DFT results

Crystal & Space group & Case & Theory & Remark & Result \\
\hline
Sr4AcAsSe4 & I4/mmm, tetragonal & (112) facet & r2SCAN+rVV10 & - & surface energy per unit area 0.67 J m-2 \\
Hf3AgTe & Cmcm, orthorhombic & - & r2SCAN+rVV10 & - & calculated density 11.86 g/cm³; decomposition energy (negative if stable) 221 meV/atom; atomisation energy per atom 5.34 eV atom⁻¹; electronic DOS g(E_F) 0.79 per eV per atom \\
Ca3YS4 & Pmmm, orthorhombic & (102) facet & r²SCAN & - & surface energy per unit area 0.57 J m-2 \\
Hf6PtC4Cl3 & C2/m & - & r²SCAN & - & elastic shear modulus 41 GPa; elastic modulus (E) 106 GPa \\
MgPd5Au6 & P-3m1, trigonal & - & r²SCAN & - & magnetization M 0.00 Bohr magnetons per atom \\
MgRhTl & Cmcm, orthorhombic & - & r²SCAN & - & magnetization M 0.00 Bohr magnetons per atom \\
Nb7As2S14 & P21, monoclinic & - & r²SCAN & - & magnetization M 0.00 Bohr magnetons per atom \\
alpha-GeSe & - & neutral Se-site vacancy, Se-rich limit & r2SCAN+rVV10 & - & formation energy 2.46 eV \\
ZnTa2O6 & Pbcn, orthorhombic & - & r²SCAN & - & formation enthalpy -2.79 eV atom⁻¹ \\
Ba2(BO3)I & P-3m1, trigonal & - & r2SCAN+rVV10 & - & elastic shear modulus 21 GPa; elastic modulus (E) 53 GPa \\
HfTi4N6 & Cmcm, orthorhombic & (025) facet & r²SCAN & - & surface energy per unit area 2.08 J m-2 \\
Nb4S9 & P3m1, trigonal & - & r2SCAN+rVV10 & the magnetic order is undecided & magnetization M 0.00 Bohr magnetons per atom \\
Tm2Ge2O7 & Fd-3m, cubic & - & r²SCAN & 4f moments left out & magnetization M 0.00 Bohr magnetons per atom \\
Ru3Sn4Sb3 & Im-3m & - & r²SCAN & - & formation enthalpy -0.20 eV atom⁻¹ \\
breithauptite (NiSb) & - & slab: large & RPBE & - & energy of carbon adsorption with the revised Perdew–Burke–Ernzerhof (RPBE) functional 3.16 eV; RPBE-calculated adsorption energy E_ads for CH3 1.03 eV; RPBE-calculated ΔE_ads(C) − ΔE_ads(CH3) 2.13 eV \\
Y2MgNSe2F & P21/m, monoclinic & (11-2) facet & r²SCAN & on (11−2), next to N and Y & DFT-r2SCAN reaction barrier for H2 dissociation starting from the free molecule and clean surface 0.28 eV; r²SCAN barrier height ΔE‡ for dissociating adsorbed H2 0.44 eV; r²SCAN transition state energy for dissociative chemisorption of H2 0.28 eV; E_FS(H2 dissociation, adjacent fragments, r²SCAN) -0.15 eV \\
YZrRe3Os & R3m, rhombohedral & (10-11) facet & r²SCAN & - & surface energy per unit area 2.52 J m-2 \\
Rb3Mg2ZnAs3 & Cmcm, orthorhombic & - & HSE06+D3 & - & theoretical minimum direct band gap 1.37 eV; bandgap calculated with spin–orbit coupling (SOC) 1.28 eV; calculated density 3.80 g/cm³; decomposition energy (negative if stable) 142 meV/atom \\
Ti4VN5 & I4/m, tetragonal & - & r²SCAN & - & magnetization M 0.00 Bohr magnetons per atom \\
TlAlS2 & C2/c, monoclinic & - & r²SCAN & - & formation enthalpy -1.05 eV atom⁻¹ \\
RaGe3 & P63/mmc, hexagonal & - & r2SCAN+rVV10 & - & calculated density 6.80 g/cm³; decomposition energy (negative if stable) 79 meV/atom; atomisation energy per atom 3.81 eV atom⁻¹; electronic DOS g(E_F) 0.32 per eV per atom \\
CoAlTe3 & R3m & (10-14) surface, no spin & r2SCAN+rVV10 & may be polar & surface energy per unit area 0.54 J m-2 \\
GeSi8C9 & P3m1, trigonal & - & r2SCAN+rVV10 & - & atomic volume 10.5 Å3/atom \\
Ni2Cu4C & P-3m1, trigonal & - & r²SCAN & - & atomic volume 10.5 Å3/atom \\